DFT results

Within optB88-vdW//r2SCAN+rVV10, MoO2Cl2 adsorbed on a full inhibitor layer of aniline (bound by aniline + OH* → C6H6N* + H2O; 3.4 per nm²), less one molecule per cell, on amorphous SiO2 film surface with an areal OH density of 4.1/nm² (surface cell area 1.45 nm²) (remark: not checked against measurements; one patch of a glass that a learned potential made; the slab has a lower form) is found to have a molecular E_ads, negative for exothermic adsorption of -0.81 eV.
Within r2SCAN+rVV10, dicobalt hexacarbonyl tert-butylacetylene adsorbed on clean Ru(0001) surface (surface cell area 1.01 nm²) (remark: the adsorbed molecule has a nearly broken bond) is found to have a molecular E_ads, negative for exothermic adsorption of -7.26 eV.
MoF6 adsorbed on clean W(110) surface (surface cell area 1.13 nm²) was studied in optB88-vdW//r2SCAN+rVV10 (remark: not checked against measurements), where its molecular E_ads, negative for exothermic adsorption equals -2.76 eV.
Within r2SCAN+rVV10, bis(acetylacetonato)dioxomolybdenum adsorbed on a full inhibitor layer of acetic acid (bound by AcOH + NH2* → C2H3O2* + NH3; 4.3 per nm²), less one molecule per cell, on a-Si3N4 with an areal density of 4.3 per nm² for NH2 and 4.3 per nm² for NH (surface cell area 1.16 nm²) (remark: not checked against measurements; crowded by its periodic images; one patch of a glass that a learned potential made; the slab has a lower form) is found to have a molecular E_ads, negative for exothermic adsorption of -1.05 eV.